DFT results

compound, case, functional, remark, Fermi contact term of the ¹¹⁹Sn hyperfine interaction [MHz], anisotropic part (A∥ − a)/2 of the ¹¹⁹Sn hyperfine interaction [MHz]
tetragonal rutile tin dioxide, "rhodium substitutional on tin, charge 0, spin 1/2, about D2h symmetry, nucleus: Sn with 6 O at 2.06 to 2.07 Å, 5.87 Å from the atom with the most spin, mean of 4 alike", HSE, the isotropic part lacks core polarization, 2.12, -0.07